Simulation summary

| formula | case | functional | remark | result |
|---|---|---|---|---|
| amorphous SiO2 with a surface OH concentration of 4.1 × 10¹⁴ cm⁻² | etch step (*O)3Si(OH) + HI(g) → (*O)3SiI + H2O(g) (HI replacing OH), initial d(Si–O) = 1.59, 1.61, 1.64, 1.65 Å at one Si site, 1.45 nm² supercell | rev-vdW-DF2//r2SCAN+rVV10 | r2SCAN+rVV10 missed its lab check on barriers; a lower path may exist; one patch of a glass that a learned potential made; one site of one small amorphous model; the surface is metastable, as it has a lower form | E(TS) − E(adsorbed state) 1.55 eV; energy of the transition state relative to the isolated reactants 1.18 eV; backward barrier from the adsorbed product state 1.03 eV |
| otherwise clean Si(001)-2×1 | reaction C(CH3)3* → H* + CH2C(CH3)2(g) (β-hydride elimination; the group's β H atom goes to a surface Si atom that is two bonds from its site) at the two atoms of one dimer (Si-C(CH3)3 and Si-H), 2.36 nm² cell | r2SCAN+rVV10 | not checked against measurements; a state with two lone dangling bonds may have a lower, spin-polarized form | activation barrier 1.91 eV; backward barrier from the adsorbed products 1.15 eV; overall barrier height, largest energy difference between any state and a later, higher one, counting desorption 1.91 eV |